Simulation summary

[transition-state theory with Eckart tunneling on PBE0-D3(BJ)//ωB97X-D3(BJ)] the gas-phase protolysis MoOCl4 + H2O2 → MoO(OOH)Cl3 + HCl (remark: the same calculation in ωB97M-V missed its lab check on rates): log10(k_∞/cm³ molecule⁻¹ s⁻¹) at 100 °C = -17.3, log10(k_∞/cm³ molecule⁻¹ s⁻¹) at 200 °C = -16.7, log10(k_∞/cm³ molecule⁻¹ s⁻¹) at 300 °C = -16.2, log10(k_∞/cm³ molecule⁻¹ s⁻¹) at 400 °C = -15.8
[transition-state theory with Eckart tunneling on CCSD(T)//ωB97X-D3(BJ)] NbF5 + SiH2Cl2 → Nb(SiHCl2)F4 + HF (silylation, gas phase) (remark: not checked against measurements; its basis overbinds saddles with such heavy atoms, so the barrier is probably too low): log10(k_∞/cm³ molecule⁻¹ s⁻¹) at 100 °C = -38.8, log10(k_∞/cm³ molecule⁻¹ s⁻¹) at 200 °C = -33.7, log10(k_∞/cm³ molecule⁻¹ s⁻¹) at 300 °C = -30.3, log10(k_∞/cm³ molecule⁻¹ s⁻¹) at 400 °C = -27.8